monoclinic hafnia (#14), Nb-Sr pair (Nb_Hf–Sr_Hf), q = 0, S = 1/2, approximately C1 symmetry by PBEsol on HSE06 geometries (remark: this charge is never the stable one) -> net spin magnetization summed over all Hf sites -0.01 electrons, net spin magnetization summed over all Nb sites 0.00 electrons, net spin magnetization summed over all O sites 1.00 electrons, net spin magnetization summed over all Sr sites 0.02 electrons